CsRbOsO4 in I-4, K substituting for Rb, 1 in 4 by DFT-r2SCAN → substitutional energy 0.00 eV
Sr2Pt4Ga3Sn in P-4m2, Cd substituting for Sn, 1 in 4 by DFT (LDA) (remark: doubtful: it includes the strain energy of another functional's geometry) → substitutional energy 0.52 eV
trigonal In$_4$Ga$_2$Te$_3$Se$_3$ in #156, P$_\text{Te}$ (site 3 of 3), on 1 of 9 sublattice sites by SOGGA (remark: doubtful: it includes the strain energy of another functional's geometry) → substitutional energy 1.07 eV
CdZn7Te8 in P3m1, Ga substituting for Zn (site 5 of 7), 1 in 21 by DFT (LDA) (remark: doubtful: it includes the strain energy of another functional's geometry) → substitutional energy 1.12 eV
rhombohedral Sc$_8$Bi$_3$AsTe$_4$ in #166, S$_\text{Te}$ (site 1 of 2), on 1 of 8 sublattice sites by r2SCAN+SOC (remark: doubtful: it includes the strain energy of another functional's geometry) → substitutional energy -0.29 eV
tetragonal Ca$_3$Ni$_4$Cu$_4$ in #121, Fe$_\text{Cu}$, on 1 of 12 sublattice sites by PET-OMat-S (machine-learned potential) → substitutional energy 0.73 eV
rhombohedral V$_6$Cr$_7$ in #166, Zr$_\text{V}$ (15-fold site), on 1 of 24 sublattice sites by DFT-HSE06 → substitutional energy 0.65 eV
trigonal Sc$_2$HfN$_3$ in #164, P$_\text{N}$ (next to 3 Hf and 3 Sc), on 1 of 12 sublattice sites by r2SCAN+SOC → substitutional energy 3.61 eV